First-principles data

When a Zn atom (bonded to 4 O at 1.93 to 2.02 Å) in non-crystalline In-Zn oxide of metal composition In:Zn = 2:1 (defect-free, melt-quenched sample 8) is calculated with r²SCAN with semicore states (remark: such values missed their lab check; a learned potential made the glass), the nuclear quadrupole coupling constant C_Q of ⁶⁷Zn is 15.2 MHz.
When the complex formed by a substitutional Ti impurity at the Hf site and interstitial O in HfO2 (Pca2_1, #29) (charge -1, spin 1/2, about C1 symmetry, nucleus: Hf with 7 O at 2.06 to 2.23 Å, 2.06 Å from the atom with the most spin) is calculated with DD-PBE0 on HSE06 geometries (remark: this charge is never the stable one; the electron may be partly the host's own), the Voronoi spin population of the atom is -0.009 electrons.
We ran DFT (r2SCAN) on chlorine incorporated in place of oxygen in an amorphous oxide of In, Ga and Zn in the atomic ratio 3:2:1 (O site, originally CN = 3 with r(O–Ga) = 1.86, 1.95 Å and r(O–In) = 2.15 Å) (remark: a learned potential made the glass; not checked against measurements; one site in one model; includes a lasting rearrangement of the glass) and found that its Fermi level, counted upwards from the conduction band minimum, at which the ion takes two electrons and parts into a neutral O vacancy and a distant ion (charge +1) is 1.17 eV.
When the reaction Zn(CF3COO)* + F* → Zn vacancy + ZnF(CF3COO)(g) at a top Zn atom (originally bonded to 5 F) on (110) ZnF2 (in-plane supercell area: 1.65 nm2) is calculated with rev-vdW-DF2//r²SCAN+rVV10 (remark: not checked against measurements), the E_des of the etch product is 3.57 eV.
When the product complex of the vapor-phase ligand redistribution RhF6 + Ga(CH3)3 → Rh(CH3)F5 + Ga(CH3)2F (2S + 1 = 4) is calculated with r²SCAN-D4//ωB97X-D3(BJ) (remark: not checked against measurements), the 298 K enthalpy referenced to the isolated reactants is -407.1 kJ/mol.
When the aqueous cleavage of the Si-O bond of Si(CH3)(OH)2-OSiH3 (a cluster model of a low-k organosilicate) by H3PO4 (no further explicit waters, etchant at 1 mol/L, direct path with no adduct) is calculated with PBE0-D3(BJ)/SMD//B3LYP-D4 (remark: this method missed its lab check), the maximum Gibbs energy rise from the reactants or any minimum to a later transition state at 25 °C is 97.5 kJ/mol and the lg(k/s⁻¹) per bond from Eyring theory at 25 °C and c(etchant) = 1 mol/L is -4.3.
When a C atom (in C6H18N3Zr; bonded to 3 H and N; C-N 1.45 Å; one of 5 alike) of the adsorbed product of the step Zr(NMe2)4 → Zr(NMe2)3* + NMe2* on bare Ge(100), with buckled dimers (p(2×2)) (coverage 0.78 per nm²) is calculated with PBEsol ΔSCF on r²SCAN+rVV10 geometries (remark: not checked against measurements; the product may have lower forms), the C 1s XPS binding-energy shift referenced to the 8-atom mean for C bonded to 3 H and N in gaseous Zr[N(CH3)2]4 is 0.20 eV.
We ran G0W0@ωB97X-D3(BJ)//ωB97X-D3(BJ) on gaseous Ru(allyl)Br(CO)3 (name: (allyl)bromotricarbonylruthenium) (remark: not checked against measurements) and found that its binding energy of the occupied level numbered 19 from the HOMO, degenerate sets counted once is 35.4 eV.
When the protolytic elimination of H2 from IrH(CO)4 + HI to form IrI(CO)4 in the gas phase is calculated with ωB97X-D3(BJ), the r(Ir–I) for the bond formed in the first product is 2.68 Å, the Mayer bond order between the newly bonded Ir and I atoms in the first product is 0.69, the Hirshfeld charge q(Ir) in the first product is 0.02 e, the newly formed H–H bond length in the second product is 0.76 Å and the Mayer bond order of the new H-H bond in the second product is 1.00.
When an In atom (bonded to 5 O at 2.11 to 2.34 Å) in non-crystalline In-Ga oxide of metal composition In:Ga = 1:2 (defect-free, melt-quenched sample 6) is calculated with r²SCAN with semicore states (remark: such values missed their lab check, which had only other elements; a learned potential made the glass), the ¹¹⁵In C_Q is 241 MHz.
When an H atom (neighbours In at 1.83 Å (which has 5 O), In at 1.98 Å (5 O); nearest O at 2.42 and 2.55 Å) at interstitial H (charge -1; as H on metal; nearest metals In at 1.8 Å, In at 2.0 Å, In at 3.0 Å, In at 3.4 Å and Ga at 3.5 Å) in non-crystalline In-Ga oxide of metal composition In:Ga = 2:1 is calculated with HSE06 on r²SCAN geometries (remark: such values missed their lab check, which had only other elements; a learned potential made the glass; usually not the lowest form at this charge; includes a lasting rearrangement of the glass), the ²H quadrupolar coupling constant (C_Q) is 0.059 MHz and the electric field gradient asymmetry parameter is 0.33.
We ran DD-r²SCAN on the complex formed by a substitutional C impurity at the P site and a P vacancy in InP (lowest-energy structure taken separately for each charge) and found that its lowest principal value of the force dipole tensor at defect charge q = +2, Fermi level at the top of the valence band (positive when it dilates the crystal) is 0.2 eV, its intermediate principal double-force moment of the defect (elastic dipole, positive = expansive), charge +2, Fermi level at the top of the valence band is 0.3 eV and its highest principal component of the elastic dipole tensor, P_max (charge state +2, Fermi level at the valence band maximum, positive for expansion of the host) is 2.9 eV.
We ran r²SCAN on HSE06 geometries on the complex formed by a substitutional Y impurity at the Zr site and a H interstitial in zircon (ZrSiO4) (charge -1, spin 1/2, about C1 symmetry, nucleus: Zr with 8 O at 2.16 to 2.35 Å and 1 H at 2.55 Å, with the most spin) (remark: hardly checked against measurements for such a metal; this charge is never the stable one; much of the isotropic part may be the PAW potential's error; the isotropic part is numerically unsure by about 3 MHz; the orbital term is left out, and may be large; the isotropic part lacks core polarization; in a test radical the isotropic part was over 25% off the all-electron value) and found that its ⁹¹Zr Fermi contact term A_iso is 169 MHz.
We ran harmonic transition-state theory on RPBE//rev-vdW-DF2 on the reaction CH3CH2I* → CH3CHI* + H* on Ir(111) precovered with 2.5 Me-amd per nm² (1.61 nm² cell, Me-amd: N,N'-dimethylacetamidinate) and found that its log10 of the backward rate constant in site⁻¹ s⁻¹ at 300 °C and unit coverages is 3.7.
When the etch step (*Si)SnF3 → *SiF + SnF2(g) (SnF2 leaving; once the site has reacted with 2 F2; Sn in place of the reacting Si atom) on (100) silicon with a 2×1 dimer reconstruction and every dimer atom singly F-terminated (lateral cell size: 1.18 nm²) is calculated with RPBE//r²SCAN+rVV10 (remark: not checked against measurements; may include the relief of strain in an etched pit), the E(adsorbed products) − E(reactants), before desorption is -1.26 eV.
When a single O atom on a freestanding 1H-MoS2 monolayer with one S vacancy in the top surface (activated complex for permeation) is calculated with HSE06-D3(BJ) on r²SCAN+rVV10 geometries (remark: bonds of the sheet break open; the guest pulls one of the sheet's atoms from its place), the M_tot (spin) is 2 μB and the computed HOMO–LUMO gap at the Γ point in a periodic sheet of 80 atoms is 1.01 eV.
We ran DFT (r2SCAN) on an O atom (bonded to 3 In; 3.85 Å from the defect) at an O vacancy (charge 0; the missing O was bonded to 3 In; nearest metals In at 1.9 Å, In at 2.0 Å, In at 2.3 Å, In at 2.5 Å and In at 3.4 Å) in amorphous form of In2O3 (remark: such values missed their lab check; a learned potential made the glass; it may ionize in a larger cell; includes a lasting rearrangement of the glass) and found that its ¹⁷O quadrupolar coupling constant C_Q is 3.81 MHz and its electric field gradient asymmetry parameter is 0.53.
We ran harmonic transition-state theory on rev-vdW-DF2 on Al(acac)I2* → AlI2* + acac* on the Al-terminated NiAl(100) surface (acac: acetylacetonate) (remark: this method missed its lab check on barriers; an adsorbate has partly split; a lower path, on which other bonds change too, may exist; only an estimate, as no saddle converged) and found that its log10 of the backward rate constant in site⁻¹ s⁻¹ at 300 °C and unit coverages is 7.1.
We ran HSE06 ΔSCF on r²SCAN+rVV10 geometries on a surface F atom (bonded to Al, and to In of the adsorbate; 0.1 Å below the adsorbate-free surface's top heavy atom; one of 2 alike) beside reacted InMe3 (split into C2H6In (on Al and F) and CH3 (on Al)) on AlN(0001) with 0.75 F per top-layer Al atom (surface coverage 1.00 nm⁻²) (remark: its lab check passed, but had no case like this; the slab has an unscreened polarization field; the slab's own field lowers the top's lines by roughly 0.55 eV against the substrate's; other products may be lower) and found that its EB(F 1s) (adsorbate-free surface E_vac = 0, calibrated to one experimental line) is 691.79 eV.
We ran DFT (r2SCAN) on a Si DB with two Si and one O nearest neighbours near the interface of Si(001)/SiO2/HfO2:Al (0.4 Å into the Si from interface 4, the lower (001) face of Si against SiO2, total charge 0, reaction: Si• + H2 → Si-H + H) (remark: one path at one site in one model; an end point may not be fully relaxed; the same calculation in HSE06 missed its lab check) and found that its energy of the separated products relative to the separated reactants is 1.01 eV.
When Sc at the Σ7 (321) symmetric tilt boundary with a [-111] tilt axis in bcc molybdenum (substitutional solute on the Mo site, 5.38 atoms nm⁻²) is calculated with DFT (r2SCAN) (remark: the solute changed the boundary's structure), the minimum Sc–Sc separation is 2.73 Å, the minimum Sc–Mo separation is 2.80 Å, the Bader partial charge on the Sc solute is 1.31 e and the normal expansion relative to the clean grain boundary is 0.13 Å.
We ran PBEsol on HSE06 geometries on the complex formed by a substitutional Hf impurity at the Ge site and a substitutional Hf impurity at the Ge site in quartz-type GeO2 (charge +1, spin 1/2, about C1 symmetry, nucleus: Ge with 4 O at 1.73 to 1.74 Å, 3.36 Å from the atom with the most spin) (remark: a lower, rearranged state exists; the sign means little, as η is near 1) and found that its CQ(⁷³Ge) is -14.9 MHz.
When an O atom (bonded to 1 In, 2 Ga and 1 Zn; 2.83 Å from the defect) at an O vacancy with one H 3.6 Å away (charge -1; as H on metal; the missing O was bonded to 2 In and 1 Ga; the metals nearest to the vacant site are Zn at 1.5 Å, In at 1.9 Å, Zn at 2.1 Å, Zn at 2.6 Å and Ga at 3.0 Å) in InGaZnO4 quenched into the amorphous state at 270 K ps⁻¹ is calculated with LAK on r²SCAN geometries (remark: such values missed their lab check; a learned potential made the glass; metals trap two of the electrons, and in HSE06 such forms are almost never as stable as charge +1; includes a lasting rearrangement of the glass), the ¹⁷O quadrupolar coupling constant C_Q is -2.94 MHz.
When a substitutional Nb impurity at the Mg site in rutile MgF2 (P4_2/mnm, #136) is calculated with G0W0 from r²SCAN + r²SCAN relaxation energies (remark: less sure for a partly filled d or f shell; an unsure finite-size correction; the host's gap may be too narrow; a doubtful quasiparticle; not converged with the cell's size; not checked against measurements), the E(+3/+2) - E_VBM is 3.50 eV.